Calculated properties

* Al$_4$In$_2$N$_5$Sb (P3m1, no. 156): SCAN average DOS within approximately ±0.4 eV of the Fermi level 0.108 states/eV per atom
* Na$_2$PF (P3, no. 143), -0.75% uniaxial strain along [0001]: AM05 average DOS within approximately ±0.4 eV of the Fermi level 0.394 states/eV per atom